Simulation summary

Pd4Pt2Ge3 (space group Amm2); r2SCAN+rVV10 (remark: doubtful: it includes the strain energy of another functional's geometry); ΔE_mix vs. P-62m Pt2Ge and P-62m Pd2Ge -40.24 meV/atom